Simulation summary

| formula | space group | theory | result |
|---|---|---|---|
| Sc2Sn5 | Pmmn | r2SCAN | C11 112 GPa; C12 60.8 GPa; C13 36.5 GPa; C22 121 GPa; C23 35.3 GPa; C33 112 GPa |
| Ba8PdAg2Au | P2/m | r2SCAN | C11 22.1 GPa; C12 8.9 GPa; C13 11.5 GPa; C22 22.7 GPa; C23 13.1 GPa; C33 23.8 GPa |
| Bi6CoO8(SO4)2 | C2 | r2SCAN+U | C11 70.9 GPa; C12 27.3 GPa; C13 44.1 GPa; C22 89.6 GPa; C23 28.4 GPa; C33 115 GPa |
| Gd5V2O12 | C2 | r2SCAN+U | C11 293 GPa; C12 105 GPa; C13 119 GPa; C22 245 GPa; C23 85.4 GPa; C33 245 GPa |
| Ca5Si2N6 | C2/c | r2SCAN | C11 196 GPa; C12 86.7 GPa; C13 42.9 GPa; C22 131 GPa; C23 82.9 GPa; C33 206 GPa |
| Sc4Ir3 | R-3m | r2SCAN | C11 208 GPa; C12 103 GPa; C13 107 GPa; C33 183 GPa; C44 63.3 GPa; C14 15.2 GPa |
| Nb3Ru | Pm-3n | r2SCAN | C11 394 GPa; C12 131 GPa; C44 55.2 GPa |
| C6H2Cl3OTl | C2/c | r2SCAN+rVV10 | C44 6.3 GPa; C55 12.0 GPa; C66 5.0 GPa; C15 0.8 GPa; C25 3.2 GPa; C35 -1.6 GPa |
| Gd2Ti2O7 | Fd-3m | r2SCAN | C11 349 GPa; C12 128 GPa; C44 105 GPa |
| Sr2Ca2In2N | I41/amd | r2SCAN | C11 89.5 GPa; C12 12.7 GPa; C13 25.9 GPa; C33 70.3 GPa; C44 36.6 GPa; C66 28.5 GPa |
| Ba2Ni5Si4 | C2/m | r2SCAN | C11 151 GPa; C12 15.6 GPa; C13 53.9 GPa; C22 170 GPa; C23 48.2 GPa; C33 108 GPa |
| C7H12Ag3N3O6S | P-1 | r2SCAN+rVV10 | C45 1.7 GPa; C46 5.5 GPa; C56 4.4 GPa |
| ZrCo | Pnma | r2SCAN | C11 144 GPa; C12 81.9 GPa; C13 108 GPa; C22 172 GPa; C23 117 GPa; C33 195 GPa |
| SrAuZn | Pnma | r2SCAN | C44 25.9 GPa; C55 20.7 GPa; C66 15.4 GPa |
| LiDyO2 | P21/c | r2SCAN | C11 155 GPa; C12 82.5 GPa; C13 92.6 GPa; C22 203 GPa; C23 99.6 GPa; C33 198 GPa |
| ordered TiGa1.5Al1.5 | Pmmm | r2SCAN | C44 60.2 GPa; C55 62.2 GPa; C66 69.4 GPa |
| MoPd4Pt4 | I4/mmm | r2SCAN | C11 363 GPa; C12 161 GPa; C13 208 GPa; C33 315 GPa; C44 109 GPa; C66 58.1 GPa |
| MgFeRh2C | P4/mmm | r2SCAN | C11 368 GPa; C12 131 GPa; C13 106 GPa; C33 297 GPa; C44 58.6 GPa; C66 97.0 GPa |
| Hg2(H4TeO6)(H6TeO6)·2H2O | P-1 | r2SCAN+rVV10 | C11 35.6 GPa; C12 17.2 GPa; C13 17.5 GPa; C22 27.3 GPa; C23 15.6 GPa; C33 54.5 GPa |
| Ca2Ag5F12 | P-1 | r2SCAN | C11 105 GPa; C12 42.4 GPa; C13 39.8 GPa; C22 68.6 GPa; C23 30.5 GPa; C33 48.9 GPa |
| TlNbV2O8 | Pnma | r2SCAN | C11 32.1 GPa; C12 9.0 GPa; C13 7.5 GPa; C22 129 GPa; C23 26.2 GPa; C33 51.3 GPa |
| Zn | C2/m | r2SCAN | C11 81.2 GPa; C12 47.8 GPa; C13 71.6 GPa; C22 185 GPa; C23 72.5 GPa; C33 144 GPa |
| Ca2La3N4 | C2/m | r2SCAN | C44 45.8 GPa; C55 42.7 GPa; C66 47.6 GPa; C15 3.1 GPa; C25 -2.1 GPa; C35 -13.9 GPa |
| RbCaAs | P4/nmm | r2SCAN+rVV10 | C11 50.3 GPa; C12 5.9 GPa; C13 16.8 GPa; C33 39.6 GPa; C44 6.8 GPa; C66 20.8 GPa |